Q: What does r²SCAN give for an O atom (bonded to 2 In, 1 Ga and 1 Zn; 3.05 Å from the defect) at an O vacancy holding one H (charge -1; as H on metal; the missing O was bonded to 2 Ga and 1 Zn; nearest metals Ga at 1.4 Å, Ga at 1.4 Å, Zn at 1.9 Å, Ga at 3.8 Å and In at 3.8 Å) in low-density amorphous InGaZnO₄ (5.24 g/cm³) (remark: such values missed their lab check; a learned potential made the glass; metals trap two of the electrons, and in HSE06 such forms are almost never as stable as charge +1)?
A: The ¹⁷O quadrupole coupling constant (C_Q) is -2.58 MHz and the electric-field-gradient (EFG) asymmetry η is 0.33.